Compound, Symmetry, Functional, Result, measured
cubic GaP, -, G₀W₀@r2SCAN, "lowest direct r2SCAN+G0W0 bandgap 2.89 eV; Eg,dir − Eg (G0W0 on r2SCAN) 0.47 eV", "smallest direct gap 2.78 eV (zincblende, 300 K, at zone centre)"
Re₂Al₃Ge, P4mm, PBE, density ρ 9.99 g/cm^3; formation energy ΔEcp relative to the most competing phases 39 meV atom⁻¹; crystal binding energy relative to isolated atoms 5.18 eV per atom; Fermi-level density of states 1.01 per eV per atom, -
Nb₂CCl₂ MXene, P3̄m1, r2SCAN+rVV10, density ρ 5.24 g/cm^3; formation energy ΔEcp relative to the most competing phases -20 meV atom⁻¹; crystal binding energy relative to isolated atoms 6.03 eV per atom; Fermi-level density of states 0.31 per eV per atom, -
Pb₂InSnTe₄, R3̄m, PBEsol with the coupling to phonons, linear specific heat coefficient 13.68 mJ/(mol K²), -
LaTi₂O₅F, Pnma, r2SCAN, highest Γ-point phonon frequency without LO–TO splitting 852 cm^-1; Raman scattering efficiency of the strongest peak in the 120–400 cm⁻¹ range 274.5 10⁻⁹ per cm and steradian; combined scattering efficiency of all Raman peaks from 120 to 400 cm⁻¹ (longitudinal optical phonons omitted) 1624.5 10⁻⁹ per cm and steradian; fraction of the full spectrum's integrated Raman intensity due to the strongest line from 120 to 400 cm⁻¹ 10 %, -
NaBeBN₂, Ima2, r2SCAN, static dielectric constant κ 7.6, -
Y₂PbC, P6₃/mmc, "r2SCAN+rVV10, for the best-conducting or the mean polarisation", lowest plasmon excitation energy (polarization-averaged or polarized along the best-conducting direction) 13.16 eV, -
Ni₄Ga₅, C2/m, r2SCAN, density ρ 8.41 g/cm^3; crystal binding energy relative to isolated atoms 4.03 eV per atom; Fermi-level density of states 0.388 per eV per atom, -